First-principles data

Crystal	Symmetry	Functional	Density of states within about 0.4 eV of the Fermi energy [states/eV per atom]	E − E(Pmm2 ordering) [meV atom⁻¹]
Hf2CN	P4/mmm, #123	r2SCAN-L	0.208	0.096